Calculated properties

rigid-ion Morse (force field) run on ZrSnGe2O8 in P-1, no. 2 (remark: doubtful: the cell and its end members may not have kept one structure) finished: energy of mixing from SnGeO4 and ZrGeO4 in the P21/c structure = -5.684 meV/atom